compound, symmetry, method, V/N [Å³/atom]
Rh5AgIn6, Pmmm, r2SCAN+rVV10, 16.8
Sr5Bi3O, I4/mcm, r2SCAN+rVV10, 33.1
Ba2Zr10Sb2N5, I-4m2, r2SCAN meta-GGA, 20.4
IrCu, Fd-3m, r2SCAN meta-GGA, 13.1
Li2PbTeO6, R-3, r2SCAN+rVV10, 11.1
LaRu2Ge2, I4/mmm, DFT (PBEsol), 18.3
Ga2Al5IrO12, R3, HSE06 hybrid DFT, 9.1
Ba7BiCu4Ir4O24, P42, r2SCAN+U, 13.4
Ta3Co4Be7Si, Fm-3m, r2SCAN meta-GGA, 10.7
CsCaSb, P4/nmm, HSE06+D3, 40.4
Hf24Si7PoO64, P-42m, r2SCAN meta-GGA, 10.7
Sc2Hf3CO2, P63/mmc, r2SCAN meta-GGA, 14.5
NiSe6I2, P-1, r2SCAN+rVV10, 27.7
Al6Zr20N15, Amm2, DFT (PBEsol), 13.8
CrPaO5, P21/c, r2SCAN meta-GGA, 13.5
Cu2InAlSe4, I-4, HSE06 hybrid DFT, 23.4